Calculated properties

| formula | space group | system | functional | remark | result |
|---|---|---|---|---|---|
| Rb5AuO2Te | P4/mmm | - | HSE06 | - | density 4.221 g/cm³; mean distance to the nearest neighbour 2.664 Å; lattice constant a 5.685 Å; lattice constant c 9.542 Å; mean distance from the Au site to its 2 nearest neighbours 1.998 Å |
| ordered Ga0.75Al0.25As0.5Sb0.5 | Pmm2 | - | LDA | - | shear modulus (Hill average) 37.88 GPa; Young's modulus (Hill average) 94.82 GPa; Poisson's ratio (Hill average) 0.252; Vickers hardness (empirical estimate) 5.720 GPa; longitudinal speed of sound in a polycrystal 4.674 km/s; transverse speed of sound in a polycrystal 2.693 km/s |
| CaMgSe2 | R-3m | - | AM05 | - | formation energy -1.7 eV/atom |
| CsVS2 | C2/c | cell parameters taken from CsVSe2 | PET-OMat-S (machine-learned potential) | without LO-TO splitting | highest zone-center phonon frequency 424 cm-1 |
| Rb5NaSOTe | P4mm | - | mBEEF | - | volume 43 Å³/atom |
| CdHg5S2Se4 | P1 | biaxial ε_∥ = -1%, (001) plane | PET-MAD-S 1.6 (machine-learned potential) | - | energy relative to the unstrained cell 1.099 meV/atom; mean in-plane stress, positive in tension -0.660 GPa |
| Hf3FeRh2 | P4/mmm | - | GGA-PBEsol | - | formation energy -0.7 eV/atom |
| L12 Ni3Pd | - | - | PBEsol+DMFT | - | largest lasting moment of a d shell in the paramagnet 0.454 μB; largest instantaneous moment of a d shell 1.046 μB; mass enhancement of the quasiparticles 2.741 |
| CuGa3Sb2Se2 | P-4m2 | - | HSE06 | - | volume 26 Å³/atom |
| YSc2GaN4 | Cmmm | -2.4% equibiaxial strain in (001), other strain components zero | GGA-PBEsol | - | theoretical band gap 0.3 eV |
| LuInSb2O8 | Cm | - | HSE06 | - | theoretical band gap 3.4 eV |
| La3Tl3Se2STe3 | Cm | - | optB88-vdW | - | volume 35 Å³/atom |